Computed values

Within r²SCAN+rVV10, a loss peak (mostly the O-H stretch of weakly hydrogen-bonded OH bonded to Ga) in the infrared difference spectrum (after less before, reacting groups only, field normal to the surface, 20 cm-1 line width) of the step O-SiH2(NHtBu)* + H2O → O-SiH2(OH)* + tBuNH2 (earlier: SiH2(NHtBu)2 binds at O-H and loses NHtBu as tBuNH2) on amorphous InGaZnO4 with 6.9 OH per nm² (1.2 nm² cell) (remark: not checked against measurements; one small patch, and a learned potential made the glass; the product may have lower forms) is found to have an infrared intensity lost (per cell, as that of one line of the same height) of 18 km/mol.
Within r²SCAN+rVV10, a loss peak (mostly the O-H stretch of weakly hydrogen-bonded OH bonded to Si) in the infrared difference spectrum (after less before, reacting groups only, field normal to the surface, 20 cm-1 line width) of the step O-HfCl3* + H2 → O-HfHCl2* + HCl (earlier: HfCl4 binds at O-H and loses Cl as HCl) on hydroxylated α-cristobalite SiO2(101) (single silanols, 4.9 OH/nm²) (cell area 1.6 nm²) (remark: not checked against measurements; the product may have lower forms) is found to have an infrared intensity lost (per cell, as that of one line of the same height) of 70 km/mol.
Within r²SCAN+rVV10, a loss peak (mostly the bend of OH bonded to two Hf) in the infrared difference spectrum (after less before, reacting groups only, field normal to the surface, 20 cm-1 line width) of the step N-H* + HfCl4 → N-HfCl3* + HCl on aminated monoclinic HfO2(001) covered with bridging NH2 (3.8 per nm²) and bridging OH (3.8 per nm²) (cell area 1.1 nm²) (remark: not checked against measurements; the product may have lower forms) is found to have an infrared intensity lost (per cell, as that of one line of the same height) of 1.3 km/mol.